Computed values

* lead sulfide (space group #166): a learned potential, on slabs that it relaxed and DFT didn't average surface energy of the equilibrium crystal shape from slabs relaxed with a machine-learned potential rather than DFT 0.42 J/m², area fraction of the dominant facet family in the Wulff shape (MLIP-relaxed slabs, no DFT relaxation) 27 %, equilibrium crystal shape (ECS) flatness (slabs relaxed by ML potential, not DFT) 1, elongation of the equilibrium crystal shape from slabs relaxed with a machine-learned potential rather than DFT 1.02, sphericity Ψ of the Wulff construction from slabs optimized with a machine-learned interatomic potential and not with DFT 0.96
* ZnGa2GeAs4 (space group #121): a learned potential, on slabs that it relaxed and DFT didn't average surface energy of the equilibrium crystal shape from slabs relaxed with a machine-learned potential rather than DFT 0.91 J/m², area fraction of the dominant facet family in the Wulff shape (MLIP-relaxed slabs, no DFT relaxation) 45 %, equilibrium crystal shape (ECS) flatness (slabs relaxed by ML potential, not DFT) 1, elongation of the equilibrium crystal shape from slabs relaxed with a machine-learned potential rather than DFT 1.04, sphericity Ψ of the Wulff construction from slabs optimized with a machine-learned interatomic potential and not with DFT 0.95
* Sr2(SO4)2·H2O (space group P3121): a learned potential, on slabs that it relaxed and DFT didn't average surface energy of the equilibrium crystal shape from slabs relaxed with a machine-learned potential rather than DFT 0.47 J/m², area fraction of the dominant facet family in the Wulff shape (MLIP-relaxed slabs, no DFT relaxation) 72 %, equilibrium crystal shape (ECS) flatness (slabs relaxed by ML potential, not DFT) 1, elongation of the equilibrium crystal shape from slabs relaxed with a machine-learned potential rather than DFT 1.81, sphericity Ψ of the Wulff construction from slabs optimized with a machine-learned interatomic potential and not with DFT 0.86
* gallium zirconium tantalum oxide (GaZrTaO6) (space group #150): a learned potential, on slabs that it relaxed and DFT didn't average surface energy of the equilibrium crystal shape from slabs relaxed with a machine-learned potential rather than DFT 1.58 J/m², area fraction of the dominant facet family in the Wulff shape (MLIP-relaxed slabs, no DFT relaxation) 23 %, equilibrium crystal shape (ECS) flatness (slabs relaxed by ML potential, not DFT) 1, elongation of the equilibrium crystal shape from slabs relaxed with a machine-learned potential rather than DFT 1.08, sphericity Ψ of the Wulff construction from slabs optimized with a machine-learned interatomic potential and not with DFT 0.97
* LaNiO3 (space group R-3c): a learned potential, on slabs that it relaxed and DFT didn't average surface energy of the equilibrium crystal shape from slabs relaxed with a machine-learned potential rather than DFT 1.55 J/m², area fraction of the dominant facet family in the Wulff shape (MLIP-relaxed slabs, no DFT relaxation) 42 %, equilibrium crystal shape (ECS) flatness (slabs relaxed by ML potential, not DFT) 1.01, elongation of the equilibrium crystal shape from slabs relaxed with a machine-learned potential rather than DFT 1, sphericity Ψ of the Wulff construction from slabs optimized with a machine-learned interatomic potential and not with DFT 0.94
* Cs2Sc6GeTe8 (space group #162): a learned potential, on slabs that it relaxed and DFT didn't average surface energy of the equilibrium crystal shape from slabs relaxed with a machine-learned potential rather than DFT 0.40 J/m², area fraction of the dominant facet family in the Wulff shape (MLIP-relaxed slabs, no DFT relaxation) 50 %, equilibrium crystal shape (ECS) flatness (slabs relaxed by ML potential, not DFT) 1.61, elongation of the equilibrium crystal shape from slabs relaxed with a machine-learned potential rather than DFT 1, sphericity Ψ of the Wulff construction from slabs optimized with a machine-learned interatomic potential and not with DFT 0.86
* Ga2GeO5 (space group Pnnm): a learned potential, on slabs that it relaxed and DFT didn't average surface energy of the equilibrium crystal shape from slabs relaxed with a machine-learned potential rather than DFT 0.87 J/m², area fraction of the dominant facet family in the Wulff shape (MLIP-relaxed slabs, no DFT relaxation) 67 %, equilibrium crystal shape (ECS) flatness (slabs relaxed by ML potential, not DFT) 1.14, elongation of the equilibrium crystal shape from slabs relaxed with a machine-learned potential rather than DFT 1.48, sphericity Ψ of the Wulff construction from slabs optimized with a machine-learned interatomic potential and not with DFT 0.84
* Y2Cu3O6 (space group C2/m): a learned potential, on slabs that it relaxed and DFT didn't average surface energy of the equilibrium crystal shape from slabs relaxed with a machine-learned potential rather than DFT 0.83 J/m², area fraction of the dominant facet family in the Wulff shape (MLIP-relaxed slabs, no DFT relaxation) 57 %, equilibrium crystal shape (ECS) flatness (slabs relaxed by ML potential, not DFT) 2.81, elongation of the equilibrium crystal shape from slabs relaxed with a machine-learned potential rather than DFT 1.01, sphericity Ψ of the Wulff construction from slabs optimized with a machine-learned interatomic potential and not with DFT 0.77
* lanthanum bismuth tantalum oxide (La2BiTaO7) (space group #20): a learned potential, on slabs that it relaxed and DFT didn't average surface energy of the equilibrium crystal shape from slabs relaxed with a machine-learned potential rather than DFT 0.96 J/m², area fraction of the dominant facet family in the Wulff shape (MLIP-relaxed slabs, no DFT relaxation) 40 %, equilibrium crystal shape (ECS) flatness (slabs relaxed by ML potential, not DFT) 1.01, elongation of the equilibrium crystal shape from slabs relaxed with a machine-learned potential rather than DFT 1.19, sphericity Ψ of the Wulff construction from slabs optimized with a machine-learned interatomic potential and not with DFT 0.89
* niobium mercury boride (Nb3Hg2B4) (space group #164), face: (0 0 1): a learned potential, on slabs that it relaxed and DFT didn't average surface energy of the equilibrium crystal shape from slabs relaxed with a machine-learned potential rather than DFT 1.59 J/m², area fraction of the dominant facet family in the Wulff shape (MLIP-relaxed slabs, no DFT relaxation) 49 %, equilibrium crystal shape (ECS) flatness (slabs relaxed by ML potential, not DFT) 2.29, elongation of the equilibrium crystal shape from slabs relaxed with a machine-learned potential rather than DFT 1, sphericity Ψ of the Wulff construction from slabs optimized with a machine-learned interatomic potential and not with DFT 0.83, {001} contribution to the surface area of the equilibrium crystal shape (ECS), from slabs optimized with an ML potential rather than DFT 49 %
* Na2CdGeO4 (space group #121), face: (0 0 1): a learned potential, on slabs that it relaxed and DFT didn't average surface energy of the equilibrium crystal shape from slabs relaxed with a machine-learned potential rather than DFT 0.90 J/m², area fraction of the dominant facet family in the Wulff shape (MLIP-relaxed slabs, no DFT relaxation) 46 %, equilibrium crystal shape (ECS) flatness (slabs relaxed by ML potential, not DFT) 1, elongation of the equilibrium crystal shape from slabs relaxed with a machine-learned potential rather than DFT 1.12, sphericity Ψ of the Wulff construction from slabs optimized with a machine-learned interatomic potential and not with DFT 0.90, {001} contribution to the surface area of the equilibrium crystal shape (ECS), from slabs optimized with an ML potential rather than DFT 12 %
* nickel iron sulfide (Ni5Fe4S4) (space group #87): a learned potential, on slabs that it relaxed and DFT didn't average surface energy of the equilibrium crystal shape from slabs relaxed with a machine-learned potential rather than DFT 0.98 J/m², area fraction of the dominant facet family in the Wulff shape (MLIP-relaxed slabs, no DFT relaxation) 49 %, equilibrium crystal shape (ECS) flatness (slabs relaxed by ML potential, not DFT) 1, elongation of the equilibrium crystal shape from slabs relaxed with a machine-learned potential rather than DFT 1.38, sphericity Ψ of the Wulff construction from slabs optimized with a machine-learned interatomic potential and not with DFT 0.91
* silver copper oxide (AgCu4O5) (space group #87), face: (0 0 1): a learned potential, on slabs that it relaxed and DFT didn't average surface energy of the equilibrium crystal shape from slabs relaxed with a machine-learned potential rather than DFT 0.57 J/m², area fraction of the dominant facet family in the Wulff shape (MLIP-relaxed slabs, no DFT relaxation) 48 %, equilibrium crystal shape (ECS) flatness (slabs relaxed by ML potential, not DFT) 2.33, elongation of the equilibrium crystal shape from slabs relaxed with a machine-learned potential rather than DFT 1, sphericity Ψ of the Wulff construction from slabs optimized with a machine-learned interatomic potential and not with DFT 0.80, {001} contribution to the surface area of the equilibrium crystal shape (ECS), from slabs optimized with an ML potential rather than DFT 48 %
* KZr30Ge6Si2N10Te4 (space group #10): a learned potential, on slabs that it relaxed and DFT didn't average surface energy of the equilibrium crystal shape from slabs relaxed with a machine-learned potential rather than DFT 0.48 J/m², area fraction of the dominant facet family in the Wulff shape (MLIP-relaxed slabs, no DFT relaxation) 84 %, equilibrium crystal shape (ECS) flatness (slabs relaxed by ML potential, not DFT) 9.2, elongation of the equilibrium crystal shape from slabs relaxed with a machine-learned potential rather than DFT 1.04, sphericity Ψ of the Wulff construction from slabs optimized with a machine-learned interatomic potential and not with DFT 0.46
* NaN4 (space group I41/amd), face: (0 0 1): a learned potential, on slabs that it relaxed and DFT didn't average surface energy of the equilibrium crystal shape from slabs relaxed with a machine-learned potential rather than DFT 0.19 J/m², area fraction of the dominant facet family in the Wulff shape (MLIP-relaxed slabs, no DFT relaxation) 35 %, equilibrium crystal shape (ECS) flatness (slabs relaxed by ML potential, not DFT) 1.74, elongation of the equilibrium crystal shape from slabs relaxed with a machine-learned potential rather than DFT 1, sphericity Ψ of the Wulff construction from slabs optimized with a machine-learned interatomic potential and not with DFT 0.89, {001} contribution to the surface area of the equilibrium crystal shape (ECS), from slabs optimized with an ML potential rather than DFT 19 %
* silver niobium oxide (Ag3Nb4O12) (space group #148): a learned potential, on slabs that it relaxed and DFT didn't average surface energy of the equilibrium crystal shape from slabs relaxed with a machine-learned potential rather than DFT 0.70 J/m², area fraction of the dominant facet family in the Wulff shape (MLIP-relaxed slabs, no DFT relaxation) 43 %, equilibrium crystal shape (ECS) flatness (slabs relaxed by ML potential, not DFT) 1.51, elongation of the equilibrium crystal shape from slabs relaxed with a machine-learned potential rather than DFT 1, sphericity Ψ of the Wulff construction from slabs optimized with a machine-learned interatomic potential and not with DFT 0.87
* K2Li4SrGe24P24 (space group #83): a learned potential, on slabs that it relaxed and DFT didn't average surface energy of the equilibrium crystal shape from slabs relaxed with a machine-learned potential rather than DFT 0.47 J/m², area fraction of the dominant facet family in the Wulff shape (MLIP-relaxed slabs, no DFT relaxation) 57 %, equilibrium crystal shape (ECS) flatness (slabs relaxed by ML potential, not DFT) 1, elongation of the equilibrium crystal shape from slabs relaxed with a machine-learned potential rather than DFT 2.96, sphericity Ψ of the Wulff construction from slabs optimized with a machine-learned interatomic potential and not with DFT 0.81
* Ag2MoO4 (space group Fd-3m): a learned potential, on slabs that it relaxed and DFT didn't average surface energy of the equilibrium crystal shape from slabs relaxed with a machine-learned potential rather than DFT 0.50 J/m², area fraction of the dominant facet family in the Wulff shape (MLIP-relaxed slabs, no DFT relaxation) 50 %, equilibrium crystal shape (ECS) flatness (slabs relaxed by ML potential, not DFT) 1, elongation of the equilibrium crystal shape from slabs relaxed with a machine-learned potential rather than DFT 1, sphericity Ψ of the Wulff construction from slabs optimized with a machine-learned interatomic potential and not with DFT 0.92
* C14 Laves phase Mg2Cu3Si, face: (0 0 1): a learned potential, on slabs that it relaxed and DFT didn't average surface energy of the equilibrium crystal shape from slabs relaxed with a machine-learned potential rather than DFT 1.44 J/m², area fraction of the dominant facet family in the Wulff shape (MLIP-relaxed slabs, no DFT relaxation) 42 %, equilibrium crystal shape (ECS) flatness (slabs relaxed by ML potential, not DFT) 1.01, elongation of the equilibrium crystal shape from slabs relaxed with a machine-learned potential rather than DFT 1, sphericity Ψ of the Wulff construction from slabs optimized with a machine-learned interatomic potential and not with DFT 0.96, {001} contribution to the surface area of the equilibrium crystal shape (ECS), from slabs optimized with an ML potential rather than DFT 3 %
* lanthanum bismuth telluride (La3BiTe3) (space group #198): a learned potential, on slabs that it relaxed and DFT didn't average surface energy of the equilibrium crystal shape from slabs relaxed with a machine-learned potential rather than DFT 0.82 J/m², area fraction of the dominant facet family in the Wulff shape (MLIP-relaxed slabs, no DFT relaxation) 34 %, equilibrium crystal shape (ECS) flatness (slabs relaxed by ML potential, not DFT) 1, elongation of the equilibrium crystal shape from slabs relaxed with a machine-learned potential rather than DFT 1, sphericity Ψ of the Wulff construction from slabs optimized with a machine-learned interatomic potential and not with DFT 0.98
* Pr4Ru3Rh12Hg9B8 (space group C2/m): a learned potential, on slabs that it relaxed and DFT didn't average surface energy of the equilibrium crystal shape from slabs relaxed with a machine-learned potential rather than DFT 1.05 J/m², area fraction of the dominant facet family in the Wulff shape (MLIP-relaxed slabs, no DFT relaxation) 57 %, equilibrium crystal shape (ECS) flatness (slabs relaxed by ML potential, not DFT) 2.53, elongation of the equilibrium crystal shape from slabs relaxed with a machine-learned potential rather than DFT 1.01, sphericity Ψ of the Wulff construction from slabs optimized with a machine-learned interatomic potential and not with DFT 0.78
* sodalite-type tetracalcium trialuminate: a learned potential, on slabs that it relaxed and DFT didn't average surface energy of the equilibrium crystal shape from slabs relaxed with a machine-learned potential rather than DFT 1.56 J/m², area fraction of the dominant facet family in the Wulff shape (MLIP-relaxed slabs, no DFT relaxation) 50 %, equilibrium crystal shape (ECS) flatness (slabs relaxed by ML potential, not DFT) 1, elongation of the equilibrium crystal shape from slabs relaxed with a machine-learned potential rather than DFT 1, sphericity Ψ of the Wulff construction from slabs optimized with a machine-learned interatomic potential and not with DFT 0.98
* intermetallic Ti2WZn (space group #225), face: (1 0 0): a learned potential, on slabs that it relaxed and DFT didn't average surface energy of the equilibrium crystal shape from slabs relaxed with a machine-learned potential rather than DFT 2.58 J/m², area fraction of the dominant facet family in the Wulff shape (MLIP-relaxed slabs, no DFT relaxation) 39 %, equilibrium crystal shape (ECS) flatness (slabs relaxed by ML potential, not DFT) 1, elongation of the equilibrium crystal shape from slabs relaxed with a machine-learned potential rather than DFT 1, sphericity Ψ of the Wulff construction from slabs optimized with a machine-learned interatomic potential and not with DFT 0.98, {100} contribution to the surface area of the equilibrium crystal shape (ECS), from slabs optimized with an ML potential rather than DFT 7 %
* CuMg2AlSe4 (space group I-42m): a learned potential, on slabs that it relaxed and DFT didn't average surface energy of the equilibrium crystal shape from slabs relaxed with a machine-learned potential rather than DFT 0.64 J/m², area fraction of the dominant facet family in the Wulff shape (MLIP-relaxed slabs, no DFT relaxation) 40 %, equilibrium crystal shape (ECS) flatness (slabs relaxed by ML potential, not DFT) 1, elongation of the equilibrium crystal shape from slabs relaxed with a machine-learned potential rather than DFT 1.15, sphericity Ψ of the Wulff construction from slabs optimized with a machine-learned interatomic potential and not with DFT 0.93